{"compound": "SrAg2Al", "space_group": "R-3m", "method": "MS-PBEl", "remark": "doubtful: it includes the strain energy of another functional's geometry", "formation energy [eV/atom]": -0.30}
{"compound": "V4InZnC2", "space_group": "P-6m2", "method": "HSE06", "mean atomic volume [Å3/atom]": 12.4}